First-principles data

| Formula | System | Theory | Remark | Result |
|---|---|---|---|---|
| free-standing (101) slab of polar orthorhombic (Pca21) ZrO2 with 8 cation layers | polar axis along c, 1×2 supercell, 1 O²⁻ transferred from the negative to the positive surface per 74 Å² | r²SCAN on r²SCAN+rVV10 geometries | not checked against measurements; the bare film is only metastable | energy change relative to the bare film per pair of surface charges added (negative = favorable) -1.683 eV |
| a free-standing (101) film of 8 cation layers cut from polar orthorhombic (Pca21) Hf0.5Zr0.5O2 | polar axis c, Hf and Zr in alternate planes, with 3 × (O replaced by 2 F) on each face per 37 Å² cell | r²SCAN on r²SCAN+rVV10 geometries | not checked against measurements; includes the effect of the field from its faces' net charge; the bare film is only metastable; it may have no barrier to the lower form; only metastable | oxygen-to-fluorine substitution energy of the bare film per O replaced by 2 F (reactant HF, byproduct H2O, negative if favorable) -2.273 eV |